Task: estimate the RPBE on r2SCAN geometries result for Si in an interstitial position in zirconium (Zr) in P6₃/mmc, hexagonal (remark: not checked against measurements).
Answer: solution energy of Si relative to bulk Si 0.26 eV

Task: estimate the HSE06 on r2SCAN geometries result for Cu interstitial in a-ZrO₂ (charge state +2, EF at midgap, averaged over the lowest-energy site of each cell) (remark: not checked against measurements; a learned potential made the glass).
Answer: E_sol (ref. free Cu atom) -3.03 eV